Computed values

compound  system  method  remark  Zn 2p XPS binding energy shift vs. the mean over Zn atoms in the defect-free film [eV]
InGaZnO$_4$ (amorphous, quench rate = 270 K/ps)  Zn atom (neighbours O at 1.93, 1.95, 1.99 and 2.12 Å; nearest metal Ga at 3.22 Å), defect-free, quenched sample 7  LAK ΔSCF on r²SCAN geometries  not checked against measurements; a learned potential made the glass  -0.31